DFT results

[PET-OMat-S (machine-learned potential)] ordered Al0.625Ga0.375N in No. 21: ΔHf = -0.79 eV per atom
[MS-PBEl] ScRh4In3 in No. 47: calculated electronic band gap = 0.00 eV
[r2SCAN meta-GGA] Ag3Rh3Ir6Al4 in No. 8, at 6 GPa: density of electronic states g(E) within roughly 0.4 eV on either side of the Fermi level = 0.788 states/eV per atom
[DFT (PBEsol)] KAgHgS2 in No. 2: volume = 26.3 A^3/atom
[GAM] Cs2InF5 in No. 123, -0.75% biaxial strain in the (001) plane: volume = 24.6 A^3/atom
[r2SCAN meta-GGA] NbTi3P2 in No. 107: elastic stiffness constant C44 = 93.75 GPa, ν_VRH = 0.269, longitudinal sound velocity vl (polycrystalline) = 7.357 km/s, polycrystalline shear wave velocity = 4.138 km/s, Debye temperature ΘD from the average sound velocity = 557.5 K
[DFT (PBEsol)] PtCu3 in No. 25: density of electronic states g(E) within roughly 0.2 eV on either side of the Fermi level = 0.365 states/eV per atom, mean magnitude of the group velocity on the Fermi surface = 6.013 10⁵ m/s
[DFT (PBEsol)] Cs2NaInCl6 in No. 225: average electron effective mass = 0.42 mₑ
[SevenNet-l3i5 (machine-learned potential)] Ti4MoWNi2 in No. 123 (remark: without LO-TO splitting): top zone-centre optical mode = 265 cm^-1
[ωB97X] C2H6I5SeTa in No. 36: calculated electronic band gap = 6.39 eV
[DFT (PBEsol)] Pt2NiAg3 in C2/m: lowest optical phonon frequency at Γ (imaginary shown as negative) = 73.26 cm^-1
[DFT (PBEsol)] CoAl2 in No. 139: density of electronic states g(E) within roughly 0.2 eV on either side of the Fermi level = 0.518 states/eV per atom, mean magnitude of the group velocity on the Fermi surface = 3.047 10⁵ m/s, shear modulus (VRH average) = 69.37 GPa, VRH Young's modulus = 180.8 GPa, elastic stiffness constant C11 = 184.9 GPa, elastic stiffness constant C12 = 159.2 GPa